Calculated properties

compound & functional & result \\
\hline
O* on +7%-strained Pt/Pt/Cu(111) & the mean of r2SCAN and BEEF-vdW & O adsorption energy at 1/4 ML -0.94 eV; energy of swapping the top two layers under oxygen 0.00 eV/atom \\
O/Co(0001) at -2% strain & the mean of r2SCAN and BEEF-vdW & O adsorption energy at 1/4 ML -2.49 eV; O adsorption energy from 1/4 to 1/2 ML -1.52 eV; O adsorption energy from 1/2 to 1 ML -0.59 eV; change in work function at 1/4 ML 0.78 eV; upright O vibration at 1/4 ML 512 cm⁻¹; energy of swapping the top two layers under oxygen 0.00 eV/atom \\
O adsorbed on monolayer Ni on Co(0001) under +1.5% strain & HSE06 (VASP) & O adsorption energy at 1/4 ML -2.40 eV; change in work function at 1/4 ML 1.28 eV \\
oxygen on Ru(0001) at -2.5% strain & the mean of r2SCAN and BEEF-vdW & O adsorption energy at 1/4 ML -2.70 eV; O adsorption energy from 1/4 to 1/2 ML -2.16 eV; O adsorption energy from 1/2 to 1 ML -1.46 eV; change in work function at 1/4 ML 0.26 eV; energy of swapping the top two layers under oxygen 0.00 eV/atom \\
oxygen on a monolayer of Ir on Os on Ir(111) at +4% strain & the mean of r2SCAN and BEEF-vdW & O adsorption energy at 1/4 ML -1.66 eV; O adsorption energy from 1/4 to 1/2 ML -1.13 eV; O adsorption energy from 1/2 to 1 ML -0.49 eV; energy of swapping the top two layers under oxygen -0.060 eV/atom \\
atomic oxygen on an Ag monolayer on Au/Ag(111) & BEEF-vdW (VASP, free layers: 2, k points: 12, layers: 4) & O adsorption energy at 1/4 ML -0.34 eV \\